Within SevenNet-0 (machine-learned potential), a neutral Se vacancy (site 1 of 5) in Pt3TeSe5 (space group P3m1) (36-atom cell, from the pure elements) (remark: doubtful: it includes the strain energy of another functional's geometry) is found to have a formation energy of 0.4 eV. Within DFT (PBE), the (11-20) surface of MoP (space group P-6m2) (11.3 Å film) is found to have a work function of 4.6 eV. Within DFT (PBE), the (010) surface of TaNbCN (space group Cm) (4.5 Å film) is found to have a calculated band gap of 0.0 eV. Ti2PbSrO6 (space group I4mm) was studied in DFT (PBE), where its calculated widest gap near the Fermi level equals 2.045 eV and its calculated gap between filled and empty levels equals 2.045 eV. When Pb0.5Sr0.5TiO3 (alloy) is measured, the optical gap is 3.55 eV (film). Within DFT (PBE), a sheet of Zn2PI is found to have a lattice constant a of 4.092 Å and a height between the outermost atoms of 3.854 Å. Within revPBE, the (100) surface of IrSbS (space group Pmn21) (9.6 Å film) is found to have a calculated band gap of 0.0 eV. Within MACE-MPA-0 (machine-learned potential), Al3Th (space group P6_3/mmc) is found to have an elastic constant C44 of 61.89 GPa, a highest zone-centre vibration of the computed cell of 313.7 cm⁻¹, a Poisson's ratio (Hill average) of 0.312, a longitudinal speed of sound in a polycrystal of 5.003 km/s, a transverse speed of sound in a polycrystal of 2.617 km/s and an elastic Debye temperature of 315.9 K. A neutral Si self-interstitial in chalcopyrite magnesium silicon arsenide (space group I-42d) (32-atom supercell, referenced to the pure elements) was studied in DFT (r2SCAN), where its formation energy equals 3.2 eV.